DFT results

4H-SiC, interstitial Ti atom, minimum-energy configuration at every charge state / HSE06 (remark: not checked against measurements) / CTL (+2/+1) referenced to the valence band edge, cell volume changed hydrostatically by -1.5%: 1.852 eV / CTL (+2/+1) referenced to the valence band edge, cell volume changed hydrostatically by +1.5%: 1.854 eV / defect level E(+2/+1) − Ev, (001) biaxial strain of -2%: 1.858 eV / defect level E(+2/+1) − Ev, (001) biaxial strain of +2%: 1.674 eV / defect level E(+2/+1) − Ev in the most stable orientation, uniaxially stressed along [100] to -1% strain: 1.802 eV / defect level E(+2/+1) − Ev in the most stable orientation, uniaxially stressed along [100] to +1% strain: 1.799 eV
diamond (C), C self-interstitial next to an interstitial H atom, minimum-energy configuration at every charge state / HSE06 / CTL (+1/0) referenced to the valence band edge, cell volume changed hydrostatically by -1.5%: 1.075 eV / CTL (+1/0) referenced to the valence band edge, cell volume changed hydrostatically by +1.5%: 1.061 eV / charge transition level ε(+1/0) relative to the VBM at -2% biaxial strain in the (001) plane, most favorable defect orientation: 0.833 eV / charge transition level ε(+1/0) relative to the VBM at +2% biaxial strain in the (001) plane, most favorable defect orientation: 0.769 eV / defect level E(+1/0) − Ev in the most stable orientation, uniaxially stressed along [110] to -1% strain: 1.016 eV / defect level E(+1/0) − Ev in the most stable orientation, uniaxially stressed along [110] to +1% strain: 1.006 eV